With PET-MAD-S 1.6 (machine-learned potential), we obtain for Cs2CdHgBr6 in P-3m1 (remark: doubtful: the cell and its end members may not have kept one structure) an energy of mixing ΔE_mix (reference states: CsCdBr3 and CsHgBr3, both in space group P63/mmc) of 0.027 meV per atom.